1. K₄Pa₃PuTe₈ (space group R3̄m): r2SCAN+rVV10 mean Bader basin volume (K) 22.1 Å³, mean Bader basin volume (Pa) 24.7 Å³, mean Bader basin volume (Pu) 24.0 Å³, mean Bader basin volume (Te) 48.3 Å³
2. V₃SIBr₆ (space group Cm): r2SCAN+U+rVV10 computed least direct gap 0.97 eV, computed band gap with spin-orbit coupling 0.89 eV
3. CuAu₅Zn₄ (space group P4/mmm): r²SCAN plasma frequency 8.77 eV, rms Fermi velocity 13.6 ×10⁵ m/s, resistivity times mean free path 8.85 ×10⁻¹⁶ Ω m², lowest plasma frequency 8.54 eV, highest plasma frequency 8.89 eV, resistivity times mean free path along best axis 8.49 ×10⁻¹⁶ Ω m²
4. Ta2Nb2C3 (space group C2/m): r²SCAN mean Bader basin volume (Ta) 14.3 Å³, mean Bader basin volume (Nb) 12.3 Å³, mean Bader basin volume (C) 11.3 Å³
5. FrK4I5 (space group Immm): r2SCAN+rVV10 electron mass (along a) 0.34 m_e, electron mass (along b) 0.35 m_e, electron mass (along c) 0.37 m_e
6. La₃Zn₈ (space group Immm): r²SCAN magnetisation 0.073 T, spin polarisation at Fermi level 4 %
7. MgGaAlO₄ (space group P4₁22): r²SCAN quadrupole coupling size (Ga) 11.3 MHz, highest NQR line (Ga) 5.67 MHz, field gradient Vzz (Al) -0.69 ×10²¹ V/m², field gradient's asymmetry (Al) 0.05, quadrupole coupling size (Al) 2.44 MHz, highest NQR line (Al) 0.732 MHz
8. BaBiO₂I (space group Cmcm): r2SCAN shifted to the HSE06 gap onset of direct absorption at 1 per μm 4.43 eV, computed onset above band gap 0.43 eV, onset of direct absorption at 10 per μm 4.85 eV, direct absorption at 589 nm 0.00 per μm, efficiency of an ideal solar cell 0.5 μm thick by direct absorption 0.0 %